First-principles data

When Pb2LaVO6 [Pmm2] is calculated with GGA-PBE (remark: doubtful), the mean electron effective mass is 1.88 electron masses.
We ran MS2 on H4MgO2BrCl [Cm] and found that its mean electron effective mass is 0.41 electron masses.
We ran GGA-PBE on Y<sub>2</sub>O<sub>2</sub>Te [I4/mmm] (under biaxial strain of +1% in the (001) plane) and found that its mean electron effective mass is 1.84 electron masses.
We ran LDA on ZrSiC<sub>2</sub> [P3m1] (remark: doubtful) and found that its mean electron effective mass is 0.78 electron masses.
When GaAlO3 [Pmn21] is calculated with PBE+D3(BJ), the mean electron effective mass is 0.38 electron masses.
We ran GGA-PBE on KLiNb2O6 [R32] and found that its mean electron effective mass is 0.48 electron masses.
When PbFI [P4/nmm] is calculated with WC (remark: doubtful: it relaxed to a cell whose proportions differ from the given one's by over 8%), the mean electron effective mass is 0.35 electron masses.
When MgCu2SiSe4 [Pmn21] (-3% uniaxial strain along [100]) is calculated with LDA, the mean electron effective mass is 0.11 electron masses.
We ran GGA-PBEsol on ScY<sub>2</sub>AlO<sub>6</sub> [R3] and found that its mean electron effective mass is 1.99 electron masses.
When layered LiCoO2 [R-3m] is calculated with GGA-PBE, the mean electron effective mass is 1.59 electron masses.
When Ga<sub>2</sub>AlAsSb<sub>2</sub> [Imm2] is calculated with GGA-PBEsol, the mean electron effective mass is 0.04 electron masses.
When an isolated sheet of PbS is calculated with GGA-PBEsol, the mean electron effective mass is 0.15 electron masses.
When MgSiO3 [R32] is calculated with GGA-PBEsol, the mean electron effective mass is 0.38 electron masses.
When Ba<sub>3</sub>HfTi<sub>2</sub>O<sub>9</sub> [P4/mmm] (uniaxial strain ε = +1% along [001]) is calculated with GGA-PBE, the mean electron effective mass is 0.67 electron masses.
When nordenskiöldine (CaB<sub>2</sub>SnO<sub>6</sub>) (under 12 GPa) is calculated with AM05, the mean electron effective mass is 0.79 electron masses.
When YScHf<sub>2</sub>O<sub>7</sub> [C2] is calculated with optB88-vdW, the mean electron effective mass is 0.52 electron masses.